gaseous Mo(NtBu)(NH2), name: amido(tert-butylimido)molybdenum; ωB97M-V//ωB97X-D3(BJ); spin multiplicity of the ground state 4
gaseous CH2FCH2F, name: 1,2-difluoroethane; ωB97M-V//ωB97X-D3(BJ) (remark: not checked against measurements; spin-contaminated; the ion is at best metastable); VDE (fragmented anion, loosely held together) 3.88 eV
the aqueous cleavage of the Si-O bond of SiH(OH)2-OSiH3 (a cluster model of hydrogen silsesquioxane) by water, 3 further explicit waters, in pure water, associative path; DLPNO-CCSD(T)/CBS//B3LYP-D4 plus ωB97M-V/SMD solvation (remark: this method missed its lab check); Gibbs free energy barrier at 25 °C (largest rise from the reactants or any preceding minimum) 93.9 kJ/mol; log10 of the pseudo-first-order Eyring rate constant per bond in s⁻¹ at 25 °C in pure water -3.7
amorphous oxide with a metal composition of In:Ga:Zn = 2:2:1, O atom (bonded to 3 In and 1 Zn; 3.77 Å from the defect) at interstitial H (charge -1; as H on metal; nearest metals Ga at 1.8 Å, Zn at 1.9 Å, In at 2.0 Å, Ga at 3.3 Å and Zn at 3.7 Å); DFT (r2SCAN) (remark: such values missed their lab check; a learned potential made the glass; usually not the lowest form at this charge); oxygen-17 quadrupolar coupling C_Q 2.40 MHz; EFG tensor asymmetry 0.33
gaseous SiCl3(NH2), name: aminotrichlorosilane; ωB97M-V without VV10//ωB97X-D3(BJ); total dipole moment 2.32 D
SiMe3(NEt2) adsorbed on hydroxylated monoclinic HfO2(-111), with 2.3 terminal OH and 2.3 bridging OH per nm², coverage 0.76 per nm², intact; HSE06-D3//r2SCAN+rVV10 (remark: not checked against measurements); adsorption energy (negative if bound) -1.20 eV
the gas-phase dissociative electron attachment e⁻ + TiH2F → TiHF + H⁻; B2GP-PLYP-D3(BJ)//ωB97X-D3(BJ) (remark: not checked against measurements); thermochemical threshold E_th(0 K) 2.10 eV
2H-MoSe2, Sb_{Mo} center; DD-RSH-CAM (remark: a charge may not be stable; this method missed its lab check); (+/0) CTL above the VBM 0.01 eV; (+/0) CTL below the CBM 1.38 eV; (-/2-) CTL above the VBM 1.35 eV; (-/2-) CTL below the CBM 0.04 eV